Calculated properties

KCuCr2O8 (space group C2/m) by r²SCAN+U → formation energy -1.55 eV/atom
RbAgSe (space group P6_3/mmc) by r2SCAN → formation energy -0.81 eV/atom
HgBrCl (space group Pnma) by rev-vdW-DF2 → formation energy -0.57 eV/atom
Li4OsO5 (space group P-1) by r2SCAN → formation energy -1.82 eV/atom
MnTcBr6 (space group R-3) by r²SCAN+U+rVV10 → formation energy -0.78 eV/atom
Fe(SeO4)F (space group C2/c) by r2SCAN → formation energy -1.26 eV/atom
LiTiAl2 (space group I4/mmm) by r2SCAN → formation energy -0.14 eV/atom
beta-TeI by r²SCAN+D4 → formation energy -0.09 eV/atom [observed: TeI (α, P-1): formation enthalpy = -0.0412 eV/atom (298.15 K, vapour pressure)]
La2HgCd2As4 (space group P3m1) by r2SCAN → formation energy -0.89 eV/atom
LiGaO2 (space group P4/mmm) by PBE → formation energy -1.78 eV/atom
Gd2Cu2Cd (space group P4/mbm) by r2SCAN → formation energy -0.26 eV/atom
LiPdRhF6 (space group P-31c) by PBE → formation energy -1.73 eV/atom